First-principles data

HSE06 gives Ga_{P} in zinc-blende gallium(III) phosphide (ground-state configuration in each charge state) (remark: the spin is unsure; not checked against measurements) a relaxation volume in charge state 0 of 9.0 Å3, a minimum dE_f/dε over defect orientations for biaxial tensile strain in the (001) plane, charge state 0 of -84 meV/%, a largest (most positive or least negative) strain derivative of the formation energy among defect orientations, (001) biaxial tension, q = 0 of -43 meV/%, a dE_f/dε for uniaxial stress ∥ [110] (ε > 0 in tension, q = 0, min. over orientations) of -72 meV/% and a rate of change of the formation energy with uniaxial-stress tensile strain along [110], q = 0, highest value over orientations of -10 meV/%.